Simulation summary

* AlN (wurtzite), In content 33.3% of cation sites, zero external stress, random alloy modelled by one Al₃₂In₁₆N₄₈ SQS: DFT (PBEsol) (remark: the same calculation in r2SCAN+rVV10 missed its lab check) optical permittivity perpendicular to c 5.48, optical permittivity along c 5.75
* H-covered Si(001)-2×1, calculated in a cell of four dimers, reaction H* + H* → H2(g) (recombinative desorption) at the two atoms of one dimer (Si-H and Si-H), lateral cell area of 1.18 nm²: r²SCAN+rVV10 (remark: not checked against measurements) reaction energy (to the separated products) 2.22 eV, reaction energy (to the adsorbed products, before desorption) 2.18 eV, desorption energy of the gaseous product 0.04 eV
* 4H-SiC, Oᵢ–Cᵢ, 4H polytype, charge -1, spin 1/2, about Cs symmetry, nucleus: C with 4 Si at 1.83 to 1.94 Å, 3.13 Å from the atom with the most spin, mean of 2 alike: DD-PBE0 on HSE06 geometries isotropic ¹³C hyperfine coupling a 24.6 MHz, axial ¹³C hyperfine coupling b (A∥ = a + 2b) 2.44 MHz, net spin on the atom (in its Voronoi cell) 0.023 electrons
* bare Cu(100) surface, Mo atom (in ClMoO2; bonded to 2 O and Cl, and to Cu of the surface) of reacted MoO2Cl2 (split into ClMoO2 (on Cu) and Cl (on Cu)), adsorption density 0.99 nm⁻²: PBEsol ΔSCF on r²SCAN+rVV10 geometries (remark: not checked against measurements; other products may be lower; less sure for a transition metal in a compound) core-level Mo 3d5/2 binding-energy shift (relative to Mo bonded to 2 O and 2 Cl in gaseous MoO2Cl2, after adding the adsorbate-free surface's work function) -5.26 eV
* the reaction NiCp(NO)(g) + 6 SiH2Cl2(g) → NiSi2(s) + CpH(g) + 4 SiHCl3(g) + 7/2 H2(g) + NO(g): ωB97M-V with measured sublimation enthalpies and rev-vdW-DF2's formation energy of the solid (remark: this method missed its lab check) reaction enthalpy at 298 K -2.08 eV
* charge-compensated wurtzite GaN with 4.17% of the cation sites and 4.17% of the N sites vacant, Ga₄₆N₄₆ cell at its equilibrium lattice parameters: r²SCAN+rVV10 (remark: the same calculation in HSE06 missed its lab check) theoretical band gap (counting any defect levels) 0.9 eV
* am-InGaZnO₄, O atom (neighbours Zn at 1.91 Å (which has 4 O), Zn at 2.06 Å (5 O), In at 2.15 Å (5 O), In at 2.35 Å (6 O); 1.79 Å from the defect) at an O vacancy (charge +2; the missing O was bonded to 1 In, 1 Ga and 1 Zn; nearest metals In at 2.1 Å, Ga at 2.3 Å, Zn at 2.4 Å, In at 3.0 Å and In at 3.4 Å): LAK on r²SCAN geometries (remark: such values missed their lab check; a learned potential made the glass) quadrupole coupling C_Q of ¹⁷O 2.27 MHz, field-gradient asymmetry η 0.64
* I adatom overlayer on Si-terminated TiSi₂(111) (C54 phase), lateral cell area: 1.36 nm²: rev-vdW-DF2 (remark: the surface itself rearranges; at best metastable in rev-vdW-DF2) work function (8.8 per nm²) 4.97 eV, mean Bader charge per adsorbate (8.8 per nm²) -0.35 e
* C₂H₄/RuAl(110) adsorption system with a bare substrate, associative (non-dissociative) adsorption at 1.00 nm⁻²: r²SCAN+rVV10 shortest bond from adsorbate C to surface Ru 2.15 Å, shortest bond from adsorbate H to surface Ru 1.97 Å, largest change in C-C bond length on adsorption 0.118 Å, largest change in C-H bond length on adsorption 0.061 Å
* rutile cell of 8 TiO₂ formula units in which 1 Sc and 1 Ta occupy Ti sites, lowest-energy configuration found, relaxed to zero stress, space group Cm, parent rutile axes with a ≤ b: PBEsol on r²SCAN+rVV10 geometries (remark: this method missed its lab check; functionals give different space groups) optical permittivity along a 6.65, optical permittivity along b 6.65, optical permittivity along c 7.67
* the transition state of the gas-phase silylation Al(CH3)3 + Si2H6 → Al(SiH3)(CH3)2 + SiH3CH3, singlet path: ωB97X-D3(BJ) magnitude of the imaginary frequency 333 cm-1, Al-Si distance (additional bond between the two reactants) 2.61 Å, Al-Si Mayer bond order (additional bond between the two reactants) 0.32, total Hirshfeld charge on the first reactant's atoms 0.01 e
* polar orthorhombic (Pca21) HfO₂ with Si on 3.12% of the cation sites, zero external stress, random alloy modelled by one Hf₃₁SiO₆₄ SQS: r²SCAN+rVV10 volume per cation site 33.00 Å³, mean polar displacement of the anions from their fluorite sites 0.261 Å
* gaseous GeMeEt, name: ethyl(methyl)germanium: binary-encounter-Bethe (BEB) theory on Hartree-Fock orbitals with an ωB97M-V threshold (remark: not checked against measurements) total electron-impact ionization cross section at 70 eV 12.6 Å², total electron-impact ionization cross section at 100 eV 11.9 Å², total electron-impact ionization cross section at 200 eV 9.10 Å², total electron-impact ionization cross section at 500 eV 5.18 Å², total electron-impact ionization cross section at 1000 eV 3.10 Å²
* gas-phase reaction P(NMe2)3 + HF → PF(NMe2)2 + HNMe2: PBE0-D3(BJ) (remark: not checked against measurements) reaction enthalpy at 298 K -45.2 kJ/mol, reaction entropy at 298 K and 1 bar 42 J/(mol K)
* am-In₂O₃, In atom (bonded to 5 O at 2.08 to 2.20 Å), quenched structure 1, no defects: HSE06 on r²SCAN geometries (remark: such values missed their lab check, which had only other elements; a learned potential made the glass) quadrupole coupling C_Q of ¹¹⁵In 123 MHz
* α-PbO₂-structured TiO₂ with 2 In_Ti and 1 W_Ti substitutions in 8 formula units, most stable configuration found, fully relaxed cell, P1 symmetry: HSE06 on r²SCAN+rVV10 geometries (remark: not checked against measurements; the α-PbO2-type cell's phonons weren't tested) theoretical band gap 4.3 eV
* gas-phase dissociative electron attachment e⁻ + GaH3(NCMe) → GaH2(NCMe)⁻ (as loosely held pieces) + H, NCMe: acetonitrile: CCSD(T)//ωB97X-D3(BJ) (remark: not checked against measurements) thermochemical threshold energy at 0 K 2.35 eV
* Gd/Ta-codoped HfO₂ in the antipolar Pbca phase, 3.12 cation% Gd and 3.12 cation% Ta, zero external stress, random alloy modelled by one Hf₃₀GdTaO₆₄ SQS: r²SCAN+rVV10 mean Bader charge of Gd 2.21 e, mean Bader charge of Hf 2.73 e, mean Bader charge of Ta 3.04 e, mean Bader charge of O -1.36 e
* bcc Mo(211) with one adsorbed S atom per cell, 146 Å² surface cell: r2SCAN meta-GGA mean Mo-S bond length between added atoms and the substrate 2.53 Å
* gallium zinc oxide (amorphous, 1 Ga per 5 Zn), Zn atom (bonded to 4 O; 3.81 Å from the defect) at interstitial H (charge -1; as a hydroxyl; nearest metals Zn at 2.4 Å, Zn at 2.4 Å, Zn at 2.6 Å, Zn at 2.6 Å and Zn at 2.7 Å): LAK on r²SCAN geometries (remark: such values missed their lab check; a learned potential made the glass; metals trap two of the electrons, and in HSE06 such forms are almost never as stable as charge +1; includes a lasting rearrangement of the glass) quadrupole coupling C_Q of ⁶⁷Zn 39.1 MHz
* hydrogen-decorated oxygen vacancy close to the a-Al₂O₃/bixbyite-In₂O₃(001) interface, 4.7 Å inside the bixbyite In₂O₃ layer, measured from interface 1: r2SCAN meta-GGA (remark: one site in one model; the passivant doesn't stay bonded at the defect; its depth differs with its charge; not checked against measurements) passivation reaction energy (negative if exothermic) exchanging atoms with H2 molecules (Fermi level at mid-gap of bixbyite In2O3) -0.66 eV
* ZrO₂, polar orthorhombic Pca21 structure, O sublattice 3.12% vacant with no charge compensation, Zr₃₂O₆₂ cell at its equilibrium lattice parameters: r²SCAN+rVV10 effective coordination number of Zr 6.5, mean bond length of Zr 2.144 Å, effective coordination number of O 3.4, mean bond length of O 2.143 Å
* amorphous phase of In-Ga-Zn-O with 2:2:1 cation stoichiometry, O atom (bonded to 3 Ga; 3.92 Å from the defect) at interstitial H (charge +1; as a hydroxyl; nearest metals Ga at 2.3 Å, Zn at 2.5 Å, Zn at 2.9 Å, In at 3.0 Å and In at 3.1 Å): r2SCAN meta-GGA (remark: not checked against measurements; a learned potential made the glass; without the cell's charged background, about 0.2 eV higher per unit of positive charge; with the core hole its sign may differ) initial-state O 1s binding-energy shift (relative to its element's mean in the defect-free film) -0.02 eV, initial-state O 1s binding-energy shift (relative to the same atom without the defect) 0.24 eV
* oxidation of the Si–H bond in the SiGeSn cluster model Si(SiH₃)(SnH₃)(OH)–H by HO₂⁻ in water, multistep oxidation in 1 M etchant with 3 extra explicit solvent waters: ωB97M-V/SMD//B3LYP-D4 (remark: this method missed its lab check; the change with temperature is unreliable; probably too high, as this functional overestimates saddles with a long O-O bond) Gibbs energy barrier at 80 °C (largest rise from the reactants or any minimum reached first) 73.1 kJ/mol, log10 of the Eyring rate per bond in s⁻¹ (80 °C, 1 mol/L of etchant) 2.1